## Ho2Be2GeO7 in P-421m
r2SCAN shifted to the HSE06 gap results
refractive index at 589 nm (across c): 1.86
refractive index at 589 nm (along c): 1.83

## hexagonal Cs4KNaSb2 in P-6m2
r2SCAN+rVV10 shifted to the HSE06 gap results
refractive index at 589 nm (across c): 2.63
refractive index at 589 nm (along c): 3.33

## triclinic C12H12N2O2S2 in P-1
r2SCAN+rVV10 shifted to the HSE06 gap results
refractive index at 589 nm (at 21° from b): 1.59
refractive index at 589 nm (at 24° from a): 1.93
refractive index at 589 nm (at 31° from c): 2.15

## rhombohedral Cs2ThW3O12 in R-3m
r2SCAN shifted to the HSE06 gap results
refractive index at 589 nm (across c): 2.18
refractive index at 589 nm (along c): 2.24

## rhombohedral As2Te2S in R-3m
r2SCAN+rVV10 shifted to the HSE06 gap results
refractive index at 589 nm (across c): 5.92
refractive index at 589 nm (along c): 6.83

## monoclinic K3CeAc2O6 in C2/m
r2SCAN+U shifted to the HSE06 gap results
refractive index at 589 nm (perpendicular to the ab plane): 1.79
refractive index at 589 nm (along a): 1.88
refractive index at 589 nm (along b): 1.88

## monoclinic Ca3SeO6 in P21/c
r2SCAN shifted to the HSE06 gap results
refractive index at 589 nm (at 24° from c): 1.86
refractive index at 589 nm (at 11° from a): 1.87
refractive index at 589 nm (along b): 1.87

## monoclinic Li4MnTiO6 in C2
r2SCAN+U shifted to the HSE06 gap results
refractive index at 589 nm (perpendicular to the ab plane): 2.09
refractive index at 589 nm (along b): 2.23
refractive index at 589 nm (along a): 2.24